Formula, Space group, System, Method, Remark, Result
4H-SiC, -, "Sr dopant on a C site, on the 2a site with 4 Si neighbours at a mean 1.89 Å", DD-RSH-CAM, a charge may not be stable, most positive stable charge 5 e
β-Si3N4, P63/m, Al on Si's site, DD-RSH-CAM, a further charge may be stable; this method missed its lab check, most positive stable charge 0.00 e; lowest thermodynamically stable charge state -1 e